Calculated properties

AlMnNiTa (F-43m, #216)
functional: PBEsol
formation energy from the elements: -0.32 eV per atom

Al$_2$As$_4$BIn (P3m1, #156)
functional: PBE
density: 4.415 g/cc
mean NN distance: 2.371 Å
lattice constant a: 3.958 Å
cell length c: 13.29 Å
mean first-shell distance at the As site: 2.434 Å

Hf$_2$O$_8$SiZr (I-4m2, #119)
functional: r2SCAN
volume: 12.0 Å³/atom

Mo2S3Te (P-6m2), P3m1 order with 15% unlike pairs
functional: PBE
remark: doubtful: it includes the strain energy of another functional's geometry
energy relative to the P3m1 ordering with 20% unlike pairs: 7.405 meV atom⁻¹

SeSnTeZn (Pm, #6)
functional: r2SCAN
volume: 30.5 Å³/atom

ordered Li$_{0.8}$Na$_{0.2}$F (I4/mmm, #139), sheared by +1.12% between the [001] and [100] axes
functional: PBEsol
average electron effective mass: 0.83 mₑ

SnGeSSe (Pm), +2% biaxial strain in the (001) plane
functional: rev-vdW-DF2
volume: 24.9 Å³/atom

AlGa$_2$LuO$_6$ (R3, #146)
functional: r2SCAN
hole effective mass m$_h$* harmonically averaged over directions: 2.064 mₑ